compound & space group & case & functional & net spin on the atom (in its Voronoi cell) [electrons] \\
\hline
diamond cubic Si & Fd-3m & Cr on Si's site, charge -1, spin 3/2, about C3v symmetry, nucleus: Si with 3 Si at 2.32 Å and 1 Cr at 2.43 Å, 2.43 Å from the atom with the most spin & PBEsol on HSE06 geometries & -0.017 \\